Simulation summary

r²SCAN predicts that tetragonal Ca7Pd4Sn13 in #83 has a ΔEf of -0.6 eV atom⁻¹.
r²SCAN gives tetragonal YIrP in #109 a small-sphere absorption in water over the 400–700 nm range of 19 μm²/μm³ and a small-sphere absorption in water over the 700–1350 nm range of 7.2 μm²/μm³.
r²SCAN gives orthorhombic CaIn2S4 in #74 a mean Ca Bader volume of 12.7 Å³, a mean In Bader volume of 17.7 Å³ and a mean S Bader volume of 30.4 Å³.
r²SCAN+rVV10 shifted to the HSE06 gap predicts that triclinic C13H12N2O2 in #2 has a refractive index at 589 nm in a direction 6° from the a axis of 1.59, a principal index of refraction at λ = 589 nm with vibration direction 31° from c of 1.81 and a 589 nm refractive index along an indicatrix axis inclined at 57° to b of 1.88.